{"compound": "Mo2P", "space_group": "Pnma", "system": "(111) surface", "method": "r²SCAN", "E_vac − E_F [eV]": 3.81}
{"compound": "BeW2N4", "space_group": "R-3m", "system": "(0001) surface plane", "method": "r2SCAN+rVV10", "E_vac − E_F [eV]": 7.10}
{"compound": "ThRuAlH2", "space_group": "P63/mmc", "system": "(11-24) surface plane", "method": "r²SCAN", "E_vac − E_F [eV]": 3.72}
{"compound": "Co5Pt4", "space_group": "I4/mmm", "system": "(109) surface", "method": "r²SCAN", "E_vac − E_F [eV]": 5.02}
{"compound": "La6RuGa2", "space_group": "P-62m", "system": "(10-10) surface plane", "method": "r²SCAN", "E_vac − E_F [eV]": 2.38}
{"compound": "OsBe5", "space_group": "F-43m", "system": "(110) surface", "method": "r²SCAN", "E_vac − E_F [eV]": 4.90}
{"compound": "Ta3In", "space_group": "P4/nmm", "system": "(001) surface plane", "method": "r²SCAN", "E_vac − E_F [eV]": 3.79}
{"compound": "LiNiAl2", "space_group": "P4/mmm", "system": "(102) surface, no spin", "method": "r²SCAN", "E_vac − E_F [eV]": 4.22}
{"compound": "MgRuSb", "space_group": "F-43m", "system": "(110) surface plane", "method": "r²SCAN", "E_vac − E_F [eV]": 4.02}
{"compound": "ZrGeSi", "space_group": "I41/amd", "system": "(105) surface plane", "method": "r²SCAN", "E_vac − E_F [eV]": 4.41}
{"compound": "Ti6Ru6OsAl", "space_group": "R-3", "system": "(10-10) surface", "method": "r²SCAN", "E_vac − E_F [eV]": 4.24}
{"compound": "CsK7", "space_group": "Fm-3m", "system": "(110) surface plane", "method": "r²SCAN", "E_vac − E_F [eV]": 2.24}
{"compound": "LaNiB", "space_group": "P4/nmm", "system": "(001) surface plane", "method": "r²SCAN", "E_vac − E_F [eV]": 3.22}
{"compound": "B2 HfRu", "space_group": "Pm-3m", "system": "(210) surface", "method": "r²SCAN", "E_vac − E_F [eV]": 3.83}
{"compound": "CaCoSi2", "space_group": "R-3m", "system": "(10-17) surface plane", "method": "r²SCAN", "E_vac − E_F [eV]": 3.67}
{"compound": "Ti3Mo2Tc2", "space_group": "Cmcm", "system": "(041) surface plane", "method": "r²SCAN", "E_vac − E_F [eV]": 3.64}
{"compound": "Pa2U2Hf5P10", "space_group": "P-1", "system": "(1-10) surface plane", "method": "r²SCAN", "E_vac − E_F [eV]": 3.97}
{"compound": "B33 HfPt", "space_group": "Cmcm", "system": "(010) surface", "method": "r²SCAN", "E_vac − E_F [eV]": 4.09}
{"compound": "CaTh2Ge2", "space_group": "P4/mbm", "system": "(201) surface plane", "method": "r²SCAN", "E_vac − E_F [eV]": 3.32}
{"compound": "CrAs", "space_group": "P63/mmc", "system": "(10-10) surface plane", "method": "r²SCAN", "E_vac − E_F [eV]": 5.29}
{"compound": "CoIr2", "space_group": "Immm", "system": "(001) surface plane", "method": "r²SCAN", "E_vac − E_F [eV]": 4.67}
{"compound": "BaPd4Al2Si2", "space_group": "P4/mmm", "system": "(001) surface plane", "method": "r²SCAN", "E_vac − E_F [eV]": 1.73}
{"compound": "Mg3Cu2", "space_group": "P4132", "system": "(211) surface plane", "method": "LDA", "E_vac − E_F [eV]": 3.76}
{"compound": "Pd5AgAu3In", "space_group": "P4/nmm", "system": "(100) surface plane", "method": "r²SCAN", "E_vac − E_F [eV]": 4.91}